r2SCAN+rVV10 run on CsGdS2 (P63/mmc), at 600 K finished: frequency at which the normalised accumulated lattice thermal conductivity for 100 nm crystallites reaches 50% = 57 cm⁻¹, frequency at which the normalised accumulated lattice thermal conductivity for 100 nm crystallites reaches 90% = 111 cm⁻¹
r²SCAN run on elemental boron (Pnnm), at 300 K finished: frequency at which the normalised accumulated lattice thermal conductivity for 100 nm crystallites reaches 50% = 224 cm⁻¹, frequency at which the normalised accumulated lattice thermal conductivity for 100 nm crystallites reaches 90% = 435 cm⁻¹
r²SCAN run on Na2ZnPt2O6 (C2/m), at 300 K finished: frequency at which the normalised accumulated lattice thermal conductivity for 100 nm crystallites reaches 50% = 87 cm⁻¹, frequency at which the normalised accumulated lattice thermal conductivity for 100 nm crystallites reaches 90% = 190 cm⁻¹
r²SCAN run on MgPtO3 (R3c), at 600 K finished: frequency at which the normalised accumulated lattice thermal conductivity for 100 nm crystallites reaches 50% = 106 cm⁻¹, frequency at which the normalised accumulated lattice thermal conductivity for 100 nm crystallites reaches 90% = 265 cm⁻¹
r²SCAN run on normal spinel Mg2SnO4 (Fd-3m), at 300 K finished: frequency at which the normalised accumulated lattice thermal conductivity for 100 nm crystallites reaches 50% = 117 cm⁻¹, frequency at which the normalised accumulated lattice thermal conductivity for 100 nm crystallites reaches 90% = 312 cm⁻¹
r2SCAN+U run on monoclinic titanium(II) oxide, at 600 K finished: frequency at which the normalised accumulated lattice thermal conductivity for 100 nm crystallites reaches 50% = 130 cm⁻¹, frequency at which the normalised accumulated lattice thermal conductivity for 100 nm crystallites reaches 90% = 262 cm⁻¹
r2SCAN+rVV10 run on AgCd2InS4 (Cm), at 300 K finished: frequency at which the normalised accumulated lattice thermal conductivity for 100 nm crystallites reaches 50% = 49 cm⁻¹, frequency at which the normalised accumulated lattice thermal conductivity for 100 nm crystallites reaches 90% = 118 cm⁻¹
r2SCAN+rVV10 run on Ba3LaBiS6 (R-3c), at 300 K finished: frequency at which the normalised accumulated lattice thermal conductivity for 100 nm crystallites reaches 50% = 45 cm⁻¹, frequency at which the normalised accumulated lattice thermal conductivity for 100 nm crystallites reaches 90% = 132 cm⁻¹
r²SCAN run on CuAlHfS4 (Imma), at 300 K finished: frequency at which the normalised accumulated lattice thermal conductivity for 100 nm crystallites reaches 50% = 51 cm⁻¹, frequency at which the normalised accumulated lattice thermal conductivity for 100 nm crystallites reaches 90% = 167 cm⁻¹
r²SCAN run on BaCuMgF7 (P21/c), at 600 K finished: frequency at which the normalised accumulated lattice thermal conductivity for 100 nm crystallites reaches 50% = 48 cm⁻¹, frequency at which the normalised accumulated lattice thermal conductivity for 100 nm crystallites reaches 90% = 204 cm⁻¹
r²SCAN run on TiRuIrGa (F-43m), at 600 K finished: frequency at which the normalised accumulated lattice thermal conductivity for 100 nm crystallites reaches 50% = 101 cm⁻¹, frequency at which the normalised accumulated lattice thermal conductivity for 100 nm crystallites reaches 90% = 215 cm⁻¹
r²SCAN run on Zn3BeS4 (P-43m), at 600 K finished: frequency at which the normalised accumulated lattice thermal conductivity for 100 nm crystallites reaches 50% = 74 cm⁻¹, frequency at which the normalised accumulated lattice thermal conductivity for 100 nm crystallites reaches 90% = 125 cm⁻¹
r²SCAN run on Gd2GeB2O8 (Pbcn), at 300 K finished: frequency at which the normalised accumulated lattice thermal conductivity for 100 nm crystallites reaches 50% = 75 cm⁻¹, frequency at which the normalised accumulated lattice thermal conductivity for 100 nm crystallites reaches 90% = 346 cm⁻¹
r²SCAN run on SrSc2S4 (Pnma), at 600 K finished: frequency at which the normalised accumulated lattice thermal conductivity for 100 nm crystallites reaches 50% = 76 cm⁻¹, frequency at which the normalised accumulated lattice thermal conductivity for 100 nm crystallites reaches 90% = 205 cm⁻¹
r²SCAN run on lanthanum orthovanadate (P4/nbm), at 300 K finished: frequency at which the normalised accumulated lattice thermal conductivity for 100 nm crystallites reaches 50% = 94 cm⁻¹, frequency at which the normalised accumulated lattice thermal conductivity for 100 nm crystallites reaches 90% = 358 cm⁻¹
r2SCAN+U run on Zn2FeRh3O8 (R-3m), at 600 K finished: frequency at which the normalised accumulated lattice thermal conductivity for 100 nm crystallites reaches 50% = 92 cm⁻¹, frequency at which the normalised accumulated lattice thermal conductivity for 100 nm crystallites reaches 90% = 221 cm⁻¹
r2SCAN+rVV10 run on Ba2GaSbO (P21/m), at 600 K finished: frequency at which the normalised accumulated lattice thermal conductivity for 100 nm crystallites reaches 50% = 43 cm⁻¹, frequency at which the normalised accumulated lattice thermal conductivity for 100 nm crystallites reaches 90% = 97 cm⁻¹
r²SCAN run on BaZn(SeO4)2 (R-3), at 600 K finished: frequency at which the normalised accumulated lattice thermal conductivity for 100 nm crystallites reaches 50% = 57 cm⁻¹, frequency at which the normalised accumulated lattice thermal conductivity for 100 nm crystallites reaches 90% = 171 cm⁻¹
r²SCAN run on Cu6TaNbS8 (P-4m2), at 600 K finished: frequency at which the normalised accumulated lattice thermal conductivity for 100 nm crystallites reaches 50% = 46 cm⁻¹, frequency at which the normalised accumulated lattice thermal conductivity for 100 nm crystallites reaches 90% = 75 cm⁻¹
r²SCAN run on KSb(PO4)2 (R-3), at 300 K finished: frequency at which the normalised accumulated lattice thermal conductivity for 100 nm crystallites reaches 50% = 62 cm⁻¹, frequency at which the normalised accumulated lattice thermal conductivity for 100 nm crystallites reaches 90% = 298 cm⁻¹
r²SCAN run on CaHfWO6 (P-31c), at 600 K finished: frequency at which the normalised accumulated lattice thermal conductivity for 100 nm crystallites reaches 50% = 77 cm⁻¹, frequency at which the normalised accumulated lattice thermal conductivity for 100 nm crystallites reaches 90% = 231 cm⁻¹
r²SCAN run on Cu2Ga2Se3S (C2), at 600 K finished: frequency at which the normalised accumulated lattice thermal conductivity for 100 nm crystallites reaches 50% = 45 cm⁻¹, frequency at which the normalised accumulated lattice thermal conductivity for 100 nm crystallites reaches 90% = 89 cm⁻¹
r²SCAN run on CaTaAsO6 (P-31c), at 600 K finished: frequency at which the normalised accumulated lattice thermal conductivity for 100 nm crystallites reaches 50% = 72 cm⁻¹, frequency at which the normalised accumulated lattice thermal conductivity for 100 nm crystallites reaches 90% = 213 cm⁻¹
r2SCAN+U run on LaCoB3O7 (Cmme), at 600 K finished: frequency at which the normalised accumulated lattice thermal conductivity for 100 nm crystallites reaches 50% = 197 cm⁻¹, frequency at which the normalised accumulated lattice thermal conductivity for 100 nm crystallites reaches 90% = 719 cm⁻¹
r²SCAN run on Ca3IrN3 (Cmcm), at 300 K finished: frequency at which the normalised accumulated lattice thermal conductivity for 100 nm crystallites reaches 50% = 80 cm⁻¹, frequency at which the normalised accumulated lattice thermal conductivity for 100 nm crystallites reaches 90% = 228 cm⁻¹
r²SCAN run on rock-salt sodium fluoride (Fm-3m), at 300 K finished: frequency at which the normalised accumulated lattice thermal conductivity for 100 nm crystallites reaches 50% = 163 cm⁻¹, frequency at which the normalised accumulated lattice thermal conductivity for 100 nm crystallites reaches 90% = 248 cm⁻¹
r²SCAN run on Mg2Si2As3P (C2), at 600 K finished: frequency at which the normalised accumulated lattice thermal conductivity for 100 nm crystallites reaches 50% = 69 cm⁻¹, frequency at which the normalised accumulated lattice thermal conductivity for 100 nm crystallites reaches 90% = 143 cm⁻¹
r2SCAN+U run on FeB4O7 (P21/m), at 300 K finished: frequency at which the normalised accumulated lattice thermal conductivity for 100 nm crystallites reaches 50% = 165 cm⁻¹, frequency at which the normalised accumulated lattice thermal conductivity for 100 nm crystallites reaches 90% = 543 cm⁻¹
r²SCAN run on lithium diarsenate (P-1), at 300 K finished: frequency at which the normalised accumulated lattice thermal conductivity for 100 nm crystallites reaches 50% = 69 cm⁻¹, frequency at which the normalised accumulated lattice thermal conductivity for 100 nm crystallites reaches 90% = 251 cm⁻¹
r2SCAN+rVV10 run on SnSeS (C2/m), at 300 K finished: frequency at which the normalised accumulated lattice thermal conductivity for 100 nm crystallites reaches 50% = 68 cm⁻¹, frequency at which the normalised accumulated lattice thermal conductivity for 100 nm crystallites reaches 90% = 122 cm⁻¹
r²SCAN run on TbBi2O4Cl (P4/mmm), at 600 K finished: frequency at which the normalised accumulated lattice thermal conductivity for 100 nm crystallites reaches 50% = 69 cm⁻¹, frequency at which the normalised accumulated lattice thermal conductivity for 100 nm crystallites reaches 90% = 342 cm⁻¹
r2SCAN+rVV10 run on CoV2S6 (C2/m), at 300 K finished: frequency at which the normalised accumulated lattice thermal conductivity for 100 nm crystallites reaches 50% = 95 cm⁻¹, frequency at which the normalised accumulated lattice thermal conductivity for 100 nm crystallites reaches 90% = 224 cm⁻¹